When hafnium on the barium site in Ba3HfF10 in #63 (on the 4c site with fractional coordinates (0, 0.11, 0.25)) is calculated with r²SCAN with HSE06 band edges, the number of unpaired electrons in the -2 charge state is 2.

We ran r²SCAN+rVV10 with HSE06 band edges on interstitial Pd in PdSeO3 in P21/m and found that its number of unpaired electrons in the -2 charge state is 2.

We ran r²SCAN with HSE06 band edges on a substitutional cobalt impurity at the palladium site in Ba2CaPd3O6 in #69 (8g site at (0.33, 0, 0)) (remark: further charges may be stable) and found that its number of unpaired electrons in the -1 charge state is 2.

We ran r²SCAN with HSE06 band edges on interstitial oxygen in Zn4V2O9 in #4 and found that its number of unpaired electrons in the +2 charge state is 2.

When O vacancy in AgMnO4 in P21/c (site 4e at 0.2 0.65 0.09) is calculated with r²SCAN with HSE06 band edges, the number of unpaired electrons in the 0 charge state is 2.

We ran r²SCAN with HSE06 band edges on interstitial selenium in ordered BeSe0.5S0.5 in #122 and found that its number of unpaired electrons in the -2 charge state is 0.00.

We ran r²SCAN with HSE06 band edges on O vacancy in Sr3ZnPdO6 in R-3c and found that its number of unpaired electrons in the -2 charge state is 2.

When V on Cd's site in Cd2(SO4)(OH)2 in C2/c is calculated with r²SCAN with HSE06 band edges, the number of unpaired electrons in the +3 charge state is 0.00.

When Na on K's site in K2HfH6 in P-62m is calculated with r²SCAN with HSE06 band edges, the number of unpaired electrons in the +2 charge state is 0.00, the number of unpaired electrons in the +1 charge state is 1 and the number of unpaired electrons in the 0 charge state is 0.00.

When Li vacancy in LiNb3O8 in Cmcm is calculated with r²SCAN with HSE06 band edges, the number of unpaired electrons in the +3 charge state is 0.00, the number of unpaired electrons in the +2 charge state is 1, the number of unpaired electrons in the +1 charge state is 0.00 and the number of unpaired electrons in the -1 charge state is 0.00.

We ran r²SCAN with HSE06 band edges on a substitutional antimony impurity at the germanium site in CaGe4O9 in #5 (Wyckoff position 2a (0, 0.69, 0)) and found that its number of unpaired electrons in the +1 charge state is 0.00, its number of unpaired electrons in the 0 charge state is 1 and its number of unpaired electrons in the -1 charge state is 0.00.